DFT results

Calculations on AlAsInP [P3m1] (under 2 GPa) with r²SCAN yield a relative change in volume ΔV/V0 of -2.593 %.